First-principles data

Σ7(321)[-111] symmetric tilt GB of CsCl-type RuAl with Co replacing Ru, areal solute density 3.0 atoms/nm² | PBEsol + Landauer transport (remark: the same calculation in r2SCAN missed its lab check on pure metals' clean boundaries; the functionals differ widely on the added resistance; what a magnetic solute adds depends strongly on the functional; the functionals differ on the solute's moment; may not be converged; its magnetic state is unsure) | excess specific resistance relative to the clean boundary: -0.21 fΩ m² | specific resistance: 0.860 fΩ m² | R̄: 54.1 % | conductance per area from the Landauer formula: 0.6286 ×10¹⁵ S/m²